Q: What does PET-OMat-S (machine-learned potential) give for Ga5N2PAs2 [#160]?
A: The single-crystal elastic constant C44 is 40.15 GPa, the Voigt-Reuss-Hill Poisson ratio ν_VRH is 0.276, the HV (empirical estimate) is 6.430 GPa, the polycrystalline P-wave velocity is 5.188 km/s, the transverse sound velocity vt of the polycrystalline aggregate is 2.885 km/s and the elastic-constant Debye temperature TD is 364.4 K.

Q: What does PET-OMat-S+D3(BJ) (machine-learned potential) give for RbCdP [#129]?
A: The G_VRH is 17.15 GPa, the E_VRH is 43.06 GPa, the single-crystal elastic constant C11 is 63.52 GPa, the single-crystal elastic constant C12 is 13.12 GPa, the single-crystal elastic constant C13 is 16.52 GPa and the single-crystal elastic constant C33 is 46.26 GPa.

Q: What does r²SCAN+D4 give for Al4CN2O [#121]?
A: The total (electronic + ionic) dielectric constant is 9.1.

Task: estimate the r2SCAN result for CuCd2GaSe4 [#82] (biaxially strained by -2.4% in the (110) plane) (remark: without LO-TO splitting).
Answer: maximum zone-center phonon frequency (no LO-TO splitting) 250 cm-1